Calculated properties

Ti<sub>3</sub>Ta<sub>2</sub>Nb<sub>2</sub> [C2/m] by DFT (r2SCAN) → magnetization M 0.00 μ_B/atom
Y3Fe2CoNi6 [R-3m] by DFT (r2SCAN) → magnetization M 0.63 μ_B/atom
NaInNpCl<sub>6</sub> [P-31c] by r²SCAN+rVV10 → magnetization M 0.33 μ_B/atom
TlCu<sub>2</sub>MnS<sub>4</sub> [I-42m] by DFT (r2SCAN) → magnetization M 0.50 μ_B/atom